First-principles data

| Compound | Space group | System | Method | Remark | Result |
|---|---|---|---|---|---|
| bond scission in a free RuI(CO)4 molecule to form RuI(CO)3 and CO | - | - | ωB97M-V//ωB97X-D3(BJ) | not checked against measurements | bond dissociation energy at 0 K 0.98 eV |
| germanium | - | oxygen substitutional, total magnetization (μB): 1 for q = -1, 0 for q = -2 | DD-r2SCAN | it has rearranged away from the named sites; from an extrapolated curve; such barriers missed their lab check, and real ones can be far lower | Eb,p (classical, CC diagram, q = -2 before capture) 0.38 eV |
| cubic BAs | F-43m | interstitial Fe, neutral, 2 unpaired electrons | HSE | from a small supercell, whose images affect the defect strongly | distance between Fe and its 4 nearest B neighbours 2.10 angstrom; Fe–B bond-stretching stiffness for each of the 4 B atoms closest to Fe 3.7 eV/Å²; distance between Fe and its 6 nearest As neighbours 2.47 angstrom; Fe–As bond-stretching stiffness for each of the 6 As atoms closest to Fe 4.9 eV/Å² |
| [Fe(CH3N5)(OH)2(H2O)3]+ in aqueous media | - | distorted octahedral, sextet, ligand bound by 1 ring N, protonated at ring N; ligand, in any protonation state: 5-aminotetrazolate | B3LYP-D4/C-PCM with no outer waters | - | highest harmonic vibrational frequency 3827 1/cm |
| bixbyite indium oxide | Ia-3, no. 206 | oxygen-gallium pair (O_i–Ga_In), defect charge +2, C1 point symmetry | PBEsol at r2SCAN's lattice | - | mean O–O distance (defect O to 2 neighbours) 1.446 angstrom |
| Cu substituting for Co at the Σ11 (113)[1-10] symmetric tilt grain boundary in fluorite CoSi2 | - | 2.13 solute atoms per nm² | PBEsol + Landauer transport | the same calculation in r2SCAN missed its lab check on pure metals' clean boundaries; the solute hardly binds there; the solute's site lies off the boundary plane; may not be converged | solute-induced increase in specific grain boundary resistance -0.22 fΩ m²; specific resistance 1.65 fΩ m²; 1 − T̄ (T̄ = mean electron transmission probability) 57.2 %; area-normalized Landauer conductance 0.3470 ×10¹⁵ S/m² |
| pseudomorphic Co overlayer on Ir(111) | - | - | RPBE | the same calculation in r2SCAN+rVV10 missed its lab check on wetting | layer 1 addition energy per atom, relative to the equilibrium bulk metal (negative: wets) 0.13 eV; formation energy per atom of monolayer 2 relative to the unstrained bulk metal 0.00 eV; formation energy per atom of monolayer 3 relative to the unstrained bulk metal 0.23 eV; difference in surface energy between the 1 ML-covered and clean substrate, film atoms referenced to the bulk metal 0.33 J/m2; mean adatom binding energy in the first ML, gas-phase atom reference (positive = bound) 4.22 eV; energy per atom to bury the first monolayer beneath the top substrate layer -0.23 eV |
| clean molybdenum (110) surface | - | MoCl5 adsorbed on a full inhibitor layer of butanoic acid (bound by nPrCOOH → C4H7O* + O* + ½ H2; 3.9 per nm²), 1.54 nm² surface unit cell | optB88-vdW//r2SCAN+rVV10 | not checked against measurements; the adsorbed precursor is ionized, so this holds only at about one per cell | energy of molecular adsorption, with negative values meaning bound -1.27 eV |